Simulation summary

According to r2SCAN + Landauer transport, silicon replacing aluminum at a Σ9 (221)/[1-10] symmetrical tilt grain boundary in RuAl with the CsCl structure (1.25 solute atoms per nm²) (remark: this method missed its lab check on pure metals' clean boundaries; may not be converged) has a solute contribution to the specific grain boundary resistance of -0.025 fΩ m², an ASR (area-specific resistance) of 0.825 fΩ m², a ⟨R⟩, average electron reflection probability of 53.2 % and a Landauer conductance per unit area of 0.6452 ×10¹⁵ S/m².
According to PBEsol + Landauer transport, Sc at the Σ11 [1-10] symmetric tilt grain boundary with (113) boundary plane in fcc Rh (substituting for Rh, 1.19 solute atoms per nm²) (remark: the same calculation in r2SCAN missed its lab check on pure metals' clean boundaries; may not be converged) has a solute contribution to the specific grain boundary resistance of 0.067 fΩ m², an ASR (area-specific resistance) of 0.269 fΩ m², a ⟨R⟩, average electron reflection probability of 38.7 % and a Landauer conductance per unit area of 1.440 ×10¹⁵ S/m².